Simulation summary

formula, space group, system, observed, functional, remark, result
hexagonal YFe2 intermetallic, P63/mmc, no spin, -, r2SCAN meta-GGA, -, electronic density of states near the Fermi level (within about 0.4 eV) 1.582 states/eV per atom; ΔE relative to the FM-initialized calculation 705.5 meV per Fe atom
hexagonal tantalum niobium nitride (TaNbN2), P-6, +1.5% shear strain between [11-20] and [1-100], -, GGA-PBE, -, electronic density of states near the Fermi level (within about 0.4 eV) 0.126 states/eV per atom
tetragonal Ni11Ge2Te4, P4mm, at 8 GPa, -, vdW-DF2, -, electronic density of states near the Fermi level (within about 0.4 eV) 0.659 states/eV per atom
cubic titanium cobalt silicide (Ti3CoSi8), Pm-3m, -, -, revPBE, -, electronic density of states near the Fermi level (within about 0.4 eV) 0.652 states/eV per atom
orthorhombic Pd4GeSi, Pmmn, at 2 GPa, -, revTPSS, -, electronic density of states near the Fermi level (within about 0.4 eV) 0.442 states/eV per atom
hexagonal Ti12In2TlSn intermetallic, P-6m2, -, -, LDA (VWN), -, electronic density of states near the Fermi level (within about 0.4 eV) 1.229 states/eV per atom
α-zirconium monosilicide, -, -, -, GGA-PBE, -, electronic density of states near the Fermi level (within about 0.4 eV) 0.301 states/eV per atom
rhombohedral cobalt nickel silicide (Co3NiSi8), R-3m, -, -, PW91, -, electronic density of states near the Fermi level (within about 0.4 eV) 0.280 states/eV per atom
monoclinic indium copper oxide (In3Cu5O4), Cm, at 6 GPa, -, PW91, doubtful, electronic density of states near the Fermi level (within about 0.4 eV) 0.181 states/eV per atom
Al2AsN, F-43m, -, -, GGA-PBE, -, electronic density of states near the Fermi level (within about 0.4 eV) 0.149 states/eV per atom
monoclinic tin molybdenum sulfide (SnMoS4), P21/m, -1.5% biaxial strain in the (001) plane, -, vdW-DF-C09, -, electronic density of states near the Fermi level (within about 0.4 eV) 0.243 states/eV per atom
monoclinic MnFe2 intermetallic, C2/m, -2.4% uniaxial strain along [001], -, DFT-LDA, -, electronic density of states near the Fermi level (within about 0.4 eV) 1.125 states/eV per atom; largest atomic spin magnetic moment 1.733 μB
trigonal tantalum titanium selenide (TaTi3Se8), P-3m1, -, -, r2SCAN meta-GGA, -, electronic density of states near the Fermi level (within about 0.4 eV) 0.321 states/eV per atom
WS3, P6/mmm, -, -, GGA-PBE, -, electronic density of states near the Fermi level (within about 0.4 eV) 0.561 states/eV per atom
trigonal titanium niobium aluminum carbide (TiNb3Al2C2), P-3m1, -1% biaxial strain in the (0001) plane, -, GGA-PBEsol, -, electronic density of states near the Fermi level (within about 0.4 eV) 0.361 states/eV per atom
orthorhombic Na9Pb4 intermetallic, Cmcm, -, -, optB88-vdW, -, electronic density of states near the Fermi level (within about 0.4 eV) 0.296 states/eV per atom
hexagonal tungsten molybdenum niobium sulfide (W2MoNbS8), P-6m2, -, -, PBE+D3(BJ), doubtful, electronic density of states near the Fermi level (within about 0.4 eV) 0.186 states/eV per atom
rhombohedral MoRu11 intermetallic, R32, "+1% uniaxial strain along [1-100], other dimensions held", -, GGA-PBE, -, "electronic density of states near the Fermi level (within about 0.4 eV) 0.912 states/eV per atom; E_strained − E_unstrained 2.273 meV/atom; uniaxial stress (+ tensile, − compressive) 5.216 GPa"
tetragonal Fe2CoPd intermetallic, P4mm, -, -, RPBE, -, electronic density of states near the Fermi level (within about 0.4 eV) 0.770 states/eV per atom; spin polarization near the Fermi level -58.21 %; largest atomic spin magnetic moment 2.954 μB
orthorhombic Si5C7, Amm2, -, -, rev-vdW-DF2, doubtful, electronic density of states near the Fermi level (within about 0.4 eV) 0.169 states/eV per atom
orthorhombic Li7Sn2 intermetallic, Cmmm, -, -, r2SCAN meta-GGA, -, electronic density of states near the Fermi level (within about 0.4 eV) 0.145 states/eV per atom
Ti2Ta, P3m1, -, -, optB88-vdW, -, electronic density of states near the Fermi level (within about 0.4 eV) 1.630 states/eV per atom
ScTaMn4, P-6m2, +2.4% biaxial strain in the (0001) plane, -, r2SCAN+rVV10, -, electronic density of states near the Fermi level (within about 0.4 eV) 1.228 states/eV per atom
rhombohedral Si7C6Ge, R3m, at 4 GPa, -, rev-vdW-DF2, -, electronic density of states near the Fermi level (within about 0.4 eV) 0.125 states/eV per atom
L10 MnPd, P4/mmm, +1.5% shear strain between [100] and [001], "unstrained MnPd (CuAuI type, P4/mmm): ordered moment = 4.4 μB (for Mn, 298 K, neutron diffraction)", GGA-PBEsol, -, electronic density of states near the Fermi level (within about 0.4 eV) 0.492 states/eV per atom; largest atomic spin magnetic moment 3.672 μB; E_strained − E_unstrained 1.006 meV/atom; shear component of the stress tensor 1.542 GPa
trigonal ruthenium zirconium nitride (Ru2ZrN3), P-3m1, -, -, r2SCAN meta-GGA, -, electronic density of states near the Fermi level (within about 0.4 eV) 0.579 states/eV per atom
cubic titanium germanide (Ti2Ge), Fd-3m, -, -, DFT-LDA, -, electronic density of states near the Fermi level (within about 0.4 eV) 0.991 states/eV per atom
Ta3TiSi8, C222, -, -, r2SCAN meta-GGA, -, electronic density of states near the Fermi level (within about 0.4 eV) 0.281 states/eV per atom
hexagonal Ag2V3S6Te, P-62m, -, -, rSCAN, -, electronic density of states near the Fermi level (within about 0.4 eV) 0.433 states/eV per atom
trigonal tantalum tungsten niobium carbide (Ta4WNbC6), P3m1, -, -, GGA-PBEsol, -, electronic density of states near the Fermi level (within about 0.4 eV) 0.354 states/eV per atom
WNbRh3Al7, P312, -, -, GGA-PBEsol, doubtful, electronic density of states near the Fermi level (within about 0.4 eV) 0.676 states/eV per atom
monoclinic Au5Cu3Sn8 intermetallic, C2/m, "+1.5% biaxial strain in the (001) plane, other dimensions held", -, r2SCAN meta-GGA, -, "electronic density of states near the Fermi level (within about 0.4 eV) 0.343 states/eV per atom; E_strained − E_unstrained 5.678 meV/atom; average in-plane normal stress (+ tensile, − compressive) 2.692 GPa"